Calculated properties

## alpha-gallia, interstitial Zn, +2 charge state, excluding phonon scattering by free carriers, isotropic average
r2SCAN + T-matrix and Boltzmann transport results
remark: this method missed its lab check on dopants that give free carriers; the defect's scattering is probably a little low
threshold defect concentration (10% decrease in lattice thermal conductivity κ$_{lat}$, 300 K): 4e+19 cm^-3
threshold defect concentration (50% decrease in lattice thermal conductivity κ$_{lat}$, 300 K): 7.2e+20 cm^-3

## germanium-I, Ir on a lattice site, zero net charge, N↑ − N↓ = 1
PBEsol (partly with r2SCAN force constants) + T-matrix and Boltzmann transport results
remark: the same calculation in r2SCAN missed its lab check; leaves out scattering by the defect's spin or reorientation; from a small supercell, whose images affect the defect strongly; the host's gap nearly or wholly closes in this functional; sensitive to a small gap between the defect's levels
threshold defect concentration (10% decrease in lattice thermal conductivity κ$_{lat}$, 300 K): 5.3e+18 cm^-3
threshold defect concentration (50% decrease in lattice thermal conductivity κ$_{lat}$, 300 K): 1.1e+20 cm^-3

## beta-trisilicon tetranitride, Zn atom occupying a Si lattice site, neutral defect with 2 unpaired electrons, directionally averaged
HSE06 (partly with r2SCAN force constants) + T-matrix and Boltzmann transport results
remark: the same calculation in r2SCAN missed its lab check; leaves out scattering by the defect's spin or reorientation; may not be converged in the phonon mesh; this method makes the pure crystal's conductivity far too high; a defect's relative effect may be much too large; the force constants are rough
threshold defect concentration (10% decrease in lattice thermal conductivity κ$_{lat}$, 300 K): 2.2e+18 cm^-3
threshold defect concentration (50% decrease in lattice thermal conductivity κ$_{lat}$, 300 K): 3.4e+19 cm^-3

## rutile stannic oxide, Se atom occupying an O lattice site, isotropic average, charge-neutral defect, Se displaced from the lattice site after relaxation
r2SCAN + T-matrix and Boltzmann transport results
remark: this method missed its lab check
threshold defect concentration (10% decrease in lattice thermal conductivity κ$_{lat}$, 300 K): 1.8e+19 cm^-3
threshold defect concentration (50% decrease in lattice thermal conductivity κ$_{lat}$, 300 K): 2.8e+20 cm^-3

## zinc-blende gallium(III) antimonide, interstitial Cu, defects of charge +1, ignoring scattering from mobile carriers
r2SCAN + T-matrix and Boltzmann transport results
remark: this method missed its lab check on dopants that give free carriers; the defect's scattering is probably a little low
threshold defect concentration (10% decrease in lattice thermal conductivity κ$_{lat}$, 300 K): 1.6e+19 cm^-3
threshold defect concentration (50% decrease in lattice thermal conductivity κ$_{lat}$, 300 K): 2.3e+20 cm^-3

## wurtzite InN [P63mc], Ta on In's site, charge +2, no free-carrier scattering, averaged over directions
HSE06 (partly with r2SCAN force constants) + T-matrix and Boltzmann transport results
remark: the same calculation in r2SCAN missed its lab check on dopants that give free carriers; the defect's scattering is probably a little low; from a small supercell, whose images affect the defect strongly
threshold defect concentration (10% decrease in lattice thermal conductivity κ$_{lat}$, 300 K): 9.9e+18 cm^-3
threshold defect concentration (50% decrease in lattice thermal conductivity κ$_{lat}$, 300 K): 1.5e+20 cm^-3

## monoclinic hafnium dioxide [P2$_1$/c, No. 14], Co atom occupying a Hf lattice site, q = -2, S = 3/2, without phonon–carrier scattering, orientational average
r2SCAN + T-matrix and Boltzmann transport results
remark: this method missed its lab check on dopants that give free carriers; the defect's scattering is probably a little low; leaves out scattering by the defect's spin or reorientation; the host's anharmonic force constants fit less well than usual
threshold defect concentration (10% decrease in lattice thermal conductivity κ$_{lat}$, 300 K): 6.6e+19 cm^-3
threshold defect concentration (50% decrease in lattice thermal conductivity κ$_{lat}$, 300 K): 9.6e+20 cm^-3

## zinc-blende boron monophosphide, interstitial Ta, defects of charge +1, ignoring scattering from mobile carriers
r2SCAN + T-matrix and Boltzmann transport results
remark: this method missed its lab check on dopants that give free carriers
threshold defect concentration (10% decrease in lattice thermal conductivity κ$_{lat}$, 300 K): 5e+17 cm^-3
threshold defect concentration (50% decrease in lattice thermal conductivity κ$_{lat}$, 300 K): 9.2e+18 cm^-3

## MgO [Fm-3m], Hf on Mg's site, charge +1, 1 unpaired electron, no free-carrier scattering
r2SCAN + T-matrix and Boltzmann transport results
remark: this method missed its lab check on dopants that give free carriers; the defect's scattering is probably a little low; leaves out scattering by the defect's spin or reorientation
threshold defect concentration (10% decrease in lattice thermal conductivity κ$_{lat}$, 300 K): 1.2e+19 cm^-3
threshold defect concentration (50% decrease in lattice thermal conductivity κ$_{lat}$, 300 K): 1.9e+20 cm^-3

## alpha-aluminium oxide, C atom occupying an Al lattice site, -1 charge state, excluding phonon scattering by free carriers, isotropic average
r2SCAN + T-matrix and Boltzmann transport results
remark: this method missed its lab check on dopants that give free carriers; the defect's scattering is probably a little low
threshold defect concentration (10% decrease in lattice thermal conductivity κ$_{lat}$, 300 K): 3e+19 cm^-3
threshold defect concentration (50% decrease in lattice thermal conductivity κ$_{lat}$, 300 K): 5.1e+20 cm^-3